Task: estimate the PBEsol on HSE06 geometries result for the complex formed by a B-for-Ga substitution and a Mn-for-Ga substitution (B_Ga–Mn_Ga) in GaN (charge +1, spin 3/2, about C1 symmetry, nucleus: Ga with 4 N at 1.93 to 2.01 Å, 3.17 Å from the atom with the most spin) (remark: the isotropic part lacks core polarization).
Answer: isotropic hf interaction constant a of ⁶⁹Ga 19.9 MHz and axial hyperfine coupling constant b of ⁶⁹Ga (with A∥ = a + 2b) 1.45 MHz